Calculations on a neutral Se vacancy (next to 2 Bi and 1 In) in Bi2InSe4Cl (space group C2/m) (24-atom cell) with HSE06 hybrid DFT (remark: doubtful) yield a computed largest gap near E_F of 1.247 eV and a computed E_LUMO − E_HOMO of 1.247 eV.

Calculations on the (11-20) surface of AlB2 (space group P6/mmm) (4.5 Å film) with vdW-DF3-opt2 yield a specific surface energy of 2.40 J/m2.

Calculations on Hf₂Ni₂Sn (space group P4₂/mnm) with HISS yield a computed band gap of 0.00 eV.

With r2SCAN+SOC, we obtain for a neutral In-on-Hf antisite defect in HfAuIn (space group I4/mmm) (calculated in a cell of 30 atoms) an electronic DOS in a window of about ±0.4 eV centered on the Fermi energy of 0.351 states/eV per atom.

Calculations on a (110)-oriented film of TiMo₂ (roughly 11 angstroms thick) with DFT (PBEsol) yield an electronic DOS in a window of about ±0.2 eV centered on the Fermi energy of 0.944 states/eV per atom.

Calculations on Ca on the Mg site in MgHfN₂ (space group I4₁/amd) (dopant: Ca, 10%) with r2SCANh yield a computed largest gap near E_F of 1.756 eV and a computed E_LUMO − E_HOMO of 1.756 eV.

Calculations on a HfTaVC₂(112̄0) slab (space group R3m) (film 9.3 angstroms in thickness) with r2SCAN meta-GGA yield a mean distance to the closest neighbouring atom of 2.069 angstrom, a geometric slab thickness excluding atomic radii of 7.985 angstrom and a minimum nearest-neighbour distance of 1.950 angstrom.

With DFT-LDA, we obtain for a neutral Te vacancy defect (next to 3 Bi) in Ge₂Bi₂STe₄ (space group R3m) (36-atom host supercell, chemical potentials taken from the elemental phases) (remark: doubtful: it includes the strain energy of another functional's geometry) a formation enthalpy of 1.37 eV.

Calculations on BaYbLuNiO₅ (space group Imm2) with r2SCAN meta-GGA (remark: doubtful: the pseudopotential, basis or grid may have caused an error) yield a cell volume per atom of 13.1 Å³/atom.

With r2SCAN meta-GGA, we obtain for Ga4AlSb5 (space group I-4m2) an orientationally averaged effective hole mass (harmonic average) of 0.089 m_e.

Calculations on SrLaAgIn (space group F4̄3m) with DFT (PBEsol) yield a C44 of 27.22 GPa, a Hill-averaged Poisson ratio of 0.323, a longitudinal sound velocity v_l (polycrystalline) of 3.259 km s⁻¹, a transverse sound velocity v_t of the polycrystalline aggregate of 1.668 km s⁻¹ and a Debye temperature from elastic constants of 181.0 K.

Calculations on a BaCaC₂O₆(010) slab (space group P2₁/m) (film 10.4 angstroms in thickness) with r2SCAN+D3(BJ)-ATM yield an ionization potential of 6.28 eV.

Calculations on a V₈Cr(100) slab (space group I4/mmm) (film 4.4 angstroms in thickness) with HSE03 (remark: doubtful: it includes the strain energy of another functional's geometry) yield a specific surface energy of 2.65 J/m2.

With MACE-MPA-0 (machine-learned potential), we obtain for MgAuP (space group P3m1) a cell volume per atom of 20.5 Å³/atom.

Calculations on a neutral Ag vacancy defect in Ag₂Cu₇ (space group P3̄1m) (calculated in a cell of 27 atoms) with r2SCAN meta-GGA yield an electronic DOS in a window of about ±0.4 eV centered on the Fermi energy of 0.280 states/eV per atom.

Calculations on TiTa₂Ge₂ (space group P4/mbm) with r2SCAN meta-GGA yield an electronic DOS in a window of about ±0.2 eV centered on the Fermi energy of 0.297 states/eV per atom.

Calculations on ZrTiAg₈ (space group C2/m) with DFT-LDA yield a formation energy from the elements of -0.04 eV atom⁻¹.

With HSE06 hybrid DFT, we obtain for the (010) surface of LaCrSe3 (space group Pnma) (3.9 Å film) an E_vac − E_CBM of 5.01 eV.

With DFT (PBEsol), we obtain for a neutral Sc vacancy defect (12-fold site) in Sc₃Cu₆Ga₅ (space group C2/m) (28-atom host supercell, chemical potentials taken from the elemental phases) a formation enthalpy of 2.99 eV.

With DFT-LDA, we obtain for a Sc₄Co₂Au(0001) slab (space group R3̄m) (film 21.3 angstroms in thickness) an electronic DOS in a window of about ±0.2 eV centered on the Fermi energy of 0.652 states/eV per atom.

With HSEsol, we obtain for the (001) surface of CdAs₂ (cadmium diarsenide) (space group P2₁/c) (film 12.3 angstroms in thickness) a computed smallest valence-to-conduction band gap at the same k-point of 0.601 eV.

With DFT (PBEsol), we obtain for La4AlGa3O12 (space group P-1) (remark: doubtful) an orientationally averaged effective hole mass (harmonic average) of 1.771 m_e.

With HSE06 hybrid DFT, we obtain for the (001) surface of Pt3Cu4 (space group I4/mmm) (12.1 Å film) a computed band gap of 0.00 eV.

Calculations on InGaBi₂ (space group I4̄2d) with r2SCAN+rVV10 yield an electronic DOS in a window of about ±0.2 eV centered on the Fermi energy of 0.050 states/eV per atom.